Calculated properties

| Crystal | Space group | System | Method | Remark | Result |
|---|---|---|---|---|---|
| niobium disilicide (NbSi₂) | No. 180 | Sc substitutional on Nb | DFT (r2SCAN) | not checked against measurements | solution energy (against bulk Sc and bulk Nb) 0.57 eV |
| reaction Co(acac)3(g) + 2 SiH2I2(g) → CoSi2(s) + 3 CH3CCH(g) + 6 CO(g) + 9/2 H2(g) + 4 HI(g) | - | acac: acetylacetonate | optB88-vdW//rev-vdW-DF2 | this method missed its lab check, putting depositions too far uphill | electronic reaction energy 16.05 eV; reaction free energy with each gas at 1 bar (200 °C) 3.98 eV; reaction free energy with each gas at 1 bar (300 °C) 1.85 eV; reaction free energy with each gas at 1 bar (400 °C) -0.28 eV |
| HF(ads) → F(ads) + H(ads) on Rh(111) with 11.9 F atoms per nm² preadsorbed | - | supercell area of 1.01 nm² | optB88-vdW//rev-vdW-DF2 | the same calculation in rev-vdW-DF2 missed its lab check on clean surfaces' barriers; an adsorbed state may be short-lived; the barrier may be too high, as the path starts above the reactants' lowest state; a lower path, on which other bonds change too, may exist; only an estimate, as no saddle converged | activation barrier from the adsorbed reactant 2.61 eV |
| amorphous InZnO_x (In/Zn = 5/1) | - | In atom (with a share of the trapped electrons; neighbours O at 2.09, 2.12, 2.18 and 2.25 Å; nearest metal In at 2.94 Å; 1.93 Å from the defect) at an O vacancy with one H 2.8 Å away (charge -1; as H on metal; the missing O was bonded to 3 In; the metals nearest to the vacant site are In at 1.5 Å, In at 1.9 Å, In at 2.3 Å, In at 2.8 Å and In at 3.4 Å) | HSE06 on r2SCAN geometries | such values missed their lab check, which had only other elements; a learned potential made the glass; metals trap two of the electrons, and in HSE06 such forms are almost never as stable as charge +1; the sign means little, as η is near 1 | quadrupole coupling C_Q of ¹¹⁵In -187 MHz; field-gradient asymmetry η 0.95 |
| diffusion of the Si self-interstitial along the (112)[1-10] symmetric tilt grain boundary in C11b MoSi2 | - | - | DFT-PBEsol | not checked against measurements | segregation energy from the same defect in bulk MoSi2 (negative if bound) -4.10 eV |
| thermal ALD of CuAl on Al/Cu-terminated η2-CuAl(001) (axes b < c < a) from [CuI]3, then Al(CH3)3, then H2 | - | doses: 10 Pa for 2 s then 100 Pa for 10 s then 100 Pa for 10 s, with 5 s purges | a mean-field microkinetic model on r2SCAN+rVV10//rev-vdW-DF2 (worse than guessing on published processes) | this model missed its lab check; growth may be false or begin too cold, as the functionals may put it too far downhill; growth from the precursor alone may be false; saturation is unsure, as dense layers rebuild the surface; self-limited growth, off the film's composition | net Al growth per cycle (100 °C) 0.16 atoms/nm²; net Cu growth per cycle (100 °C) 7.5 atoms/nm² |
| the gas-phase ligand exchange BCl2CH3 + Al(CH3)3 → BCl(CH3)2 + Al(CH3)2Cl | - | - | PBE0-D3(BJ)//ωB97X-D3(BJ) | not checked against measurements | activation enthalpy at 298 K (from separated reactants, singlet path) -13.8 kJ/mol |
| SH/H-terminated Ge(100)-(2×1) (one of each per dimer, all SH on the same side of the dimer row) | - | surface S atom (bonded to Ge, and to Zn of the adsorbate; 0.1 Å below the adsorbate-free surface's top heavy atom) beside the adsorbed product of the step S-H* + ZnEt2 → S-ZnEt* + C2H6, adsorbed at a surface density of 0.78 × 10¹⁴ per cm² | r2SCAN ΔSCF on r2SCAN+rVV10 geometries | its lab check passed, but had no case like this; the product may have lower forms | core-level S 2p3/2 binding energy (from the vacuum level of the adsorbate-free surface, calibrated to one measured line) 166.03 eV |
| Pca2_1 Hf₀.₅Zr₀.₅O₂ (011) slab in vacuum (8 cation layers) | - | alternating hafnium and zirconium planes, polar along c, strained -3% in both in-plane directions, both faces bare | r2SCAN+rVV10 | not checked against measurements; it may have no barrier to the lower form; only metastable | spacing between cation layers 1 and 2 (counted from the polarization's positive face) 1.929 Å; spacing between cation layers 2 and 3 (counted from the polarization's positive face) 1.798 Å; spacing between cation layers 3 and 4 (counted from the polarization's positive face) 1.814 Å; spacing between cation layers 4 and 5 (counted from the polarization's positive face) 1.871 Å; spacing between cation layers 5 and 6 (counted from the polarization's positive face) 1.797 Å; spacing between cation layers 6 and 7 (counted from the polarization's positive face) 1.983 Å |
| zinc-doped Hf₀.₅Zr₀.₅O₂ in the polar Pca2_1 phase, Zn on 3.12% of cation sites with compensating V_O on 1.56% of O sites | - | (001) epitaxial film, biaxial strain of 0%, alloy modelled by one Zr₁₆Hf₁₅ZnO₆₃ SQS, spatially uniform switching via a tetragonal structure | DFT (LDA) | not checked against measurements | switching barrier 43.7 meV per formula unit; energy of the reversed state relative to the start, with the dopants left in place 9.1 meV per formula unit; spontaneous polarization (half the charge switched along c) 52.0 μC/cm² |
| a regular Si-Si bond with added F near the interface of SiO2 on Si0.75Ge0.25(001) strained to Si | - | 1.6 Å into the Si0.75Ge0.25 from interface 1 | hybrid DFT (HSE06) | one site in one model; its depth differs with its charge | net spin moment (charge state -1) 0.00 μB; length of the F atom's shortest bond, to Si (charge state -1) 1.678 Å; intrinsic atomic orbital (IAO) charge of the F atom (charge state -1) -0.58 e |
| wurtzite gallium nitride | - | Rh at an interstitial site, charge +1, spin 1, about C3v symmetry, nucleus: N with 4 Ga at 1.92 to 2.13 Å and 1 Rh at 2.22 Å, 2.22 Å from the atom with the most spin, mean of 3 alike | hybrid DFT (HSE06) | - | net p spin on the atom (in its PAW sphere) 0.035 electrons |
| anatase TiO2 | I41/amd | Co on Ti's site, charge 0, spin 1/2, about C2v symmetry, nucleus: Ti with 6 O at 1.94 to 1.96 Å, 3.74 Å from the atom with the most spin, mean of 2 alike | r2SCAN on HSE06 geometries | a lower, rearranged state exists | net spin on the atom (in its Voronoi cell) 0.005 electrons |
| an O vacancy with added F near the interface of amorphous La2O3 on amorphous SiO2 | - | 6.1 Å into the amorphous La2O3 from interface 1 | TASK | one site in one model; includes a wider rearrangement of the stack; involves a charge at which the stack's own anions bond to each other; the same calculation in HSE06 missed its lab check | transition level above valence band of amorphous La2O3 (+3/+1) 0.72 eV |
| am-Ga₂O₃ | - | O atom (bonded to 3 Ga at 1.87 to 1.91 Å), quenched structure 8, no defects | r2SCAN with semicore states | such values missed their lab check; a learned potential made the glass | quadrupole coupling C_Q of ¹⁷O 6.18 MHz |
| otherwise H-passivated C(110) diamond surface | - | reaction H(g) + F* → HF(g) (abstraction by a radical) at a surface C atom, H adsorbed on a neighbouring C atom, 1.07 nm² slab cell | ωB97M-V//r2SCAN+rVV10 with a CCSD(T) cluster correction | r2SCAN+rVV10 missed its lab check on barriers | activation barrier (from the adsorbed state) 1.07 eV; transition-state energy (relative to the separated reactants) 1.08 eV; reverse barrier (from the adsorbed products) 2.24 eV; overall barrier (largest rise from any state to a later one, desorption included) 1.08 eV |